Calculated properties

compound & system & method & remark & ML thickness (top atom of uncoated substrate to top atom of film, leaving out H) [Å] \\
\hline
bare Ir(111) & ordered monolayer of the phosphonic acid C11H25O4P (R-PO(OH)2 → RPO3H* + ½ H2, R = 11-hydroxyundecyl), 5.24 molecules per nm², 1 per cell & rev-vdW-DF2 & this kind of calculation missed its lab check & 16.4 \\